RPBE//r²SCAN+rVV10 predicts that the reaction Si-H* + SiH3(NMe2) → Si-SiH3* + HNMe2 (ligand exchange on a hydrogen-ended surface) on H:Si(100)-2×1 with both atoms of every dimer singly terminated (cell area 1.18 nm²) (remark: not checked against measurements) has an adsorption energy before reaction (negative if bound) of 0.26 eV, a reaction energy (from the separated reactants to the separated products) of 0.09 eV, a reaction energy (from the separated reactants to the adsorbed products, before desorption) of 0.29 eV and a desorption energy of the gaseous product of -0.20 eV.
HSE06-D3(BJ)//r²SCAN+rVV10 with a CCSD(T) cluster correction predicts that the etch step (*Ge)SiH3 + HF(g) → *GeH + SiH3F(g) (HF breaking the last Si-Ge back bond) on (111) surface of germanium with every outermost atom terminated by a single hydrogen atom (cell area 1.25 nm²) (remark: not checked against measurements) has an adsorption energy before reaction (negative if bound) of -0.13 eV, a reaction energy (from the separated reactants to the separated products) of -0.80 eV, a reaction energy (from the separated reactants to the adsorbed products, before desorption) of -0.95 eV and a desorption energy of the gaseous product of 0.15 eV.